Computed values

With r²SCAN, we obtain for an In atom (bonded to 6 O; 3.88 Å from the defect) at an O vacancy (charge +2; the missing O was bonded to 4 In and 1 Ga; nearest metals Ga at 2.2 Å, In at 2.2 Å, In at 2.4 Å, In at 2.5 Å and In at 2.6 Å) in amorphous In-Ga oxide (In:Ga = 3:1) (remark: such values missed their lab check, which had only other elements; a learned potential made the glass; includes a lasting rearrangement of the glass) a ¹¹⁵In quadrupolar coupling constant C_Q of 231 MHz and an asymmetry ηQ of the quadrupole coupling tensor of 0.68.
Calculations on the reaction [C5H7O2]* + Hf(OiPr)4 → OiPr* + [C5H7O2]Hf(OiPr)3 (Hf(OiPr)4 = tetraisopropoxohafnium) at a full inhibitor layer of acetylacetone (enol) (bound by Hacac + NH2* → C5H7O2* + NH3; 3.4 per nm²), less one molecule per cell, on NH2/NH-terminated amorphous Si3N4 (4.3 NH2/nm², 4.3 NH/nm²) (1.16 nm² supercell) with ωB97M-V//r²SCAN+rVV10 (remark: not checked against measurements; crowded by its periodic images; its edge-sharing tetrahedra may be unusually reactive; one patch of a glass that a learned potential made; the slab has a lower form) yield a reaction barrier from the adsorbed state of 2.90 eV.
Calculations on the intrinsic I2 fault on the (0001) plane in gallium arsenide (P63mc) (repeat distance 53 Å) with HSE06 on r²SCAN geometries yield a calculated reference band gap, defect-free bulk of 1.354 eV.
With DD-PBE0 on HSE06 geometries, we obtain for the point defect Ru_{Hf} in monoclinic hafnium oxide (P21/c) (charge +2, spin 1, about C1 symmetry, nucleus: O with 1 Ru at 2.03 Å and 3 Hf at 2.22 to 2.35 Å, 2.03 Å from the atom with the most spin) an isotropic hyperfine interaction with the oxygen-17 nucleus of -4.69 MHz, a ¹⁷O anisotropic hfi parameter (A∥ − a)/2 of 5.27 MHz, an eQV_zz/h at the ¹⁷O nucleus of -6.10 MHz and a site spin magnetisation (Voronoi-cell integration) of 0.079 electrons.
Calculations on the gas-phase ion-pair formation e⁻ + ZnMe(Me-amd) → Zn(Me-amd)⁺ + CH3⁻ + e⁻ (Me-amd: N,N'-dimethylacetamidinato) with ωB97M-V//ωB97X-D3(BJ) (remark: not checked against measurements) yield a thermochemical onset at 0 K of 9.67 eV.
Calculations on an O atom (in C3H6O2; bonded to C, and to Si of the surface) of reacted EtCOOH (turned into C4H9O2 (with CH3 from the slab, on Si)) on SiO2(101) (α-cristobalite, OSiMe3: 2.4 nm⁻², OH: 2.4 nm⁻²) (θ = 0.61 nm⁻²) with r²SCAN ΔSCF on r²SCAN+rVV10 geometries (remark: not checked against measurements; one of several forms of this termination; other products may be lower) yield a core-level O 1s binding-energy shift (relative to O bonded to C in gaseous EtCOOH) of -1.68 eV, an initial-state part of the O 1s shift (relative to O bonded to C in gaseous EtCOOH) of -0.45 eV and a final-state (screening) part of the O 1s shift (relative to O bonded to C in gaseous EtCOOH) of -1.23 eV.
Calculations on CCC adsorbed on Co/Si-terminated CoSi(100) with r²SCAN+rVV10//rev-vdW-DF2 (remark: the same calculation in rev-vdW-DF2 missed its lab check; the slab's lower magnetic state isn't used) yield an E_form using CH4 gas and H2 gas as references of 6.23 eV.
Calculations on the reaction [C4H9S]* + Ru(tmm)(CO)3 → [C4H9S]Ru(tmm)(CO)2* + CO (Ru(tmm)(CO)3 = tricarbonyl(trimethylenemethane)ruthenium) at a full inhibitor layer of butanethiol (bound by BuSH → C4H9S* + ½ H2; 5.9 per nm²), less one molecule per cell, on clean Mo(110) (1.54 nm² supercell) with optB88-vdW//r²SCAN+rVV10 (remark: not checked against measurements) yield an energy change of reaction from isolated reactants to adsorbed products of 0.41 eV.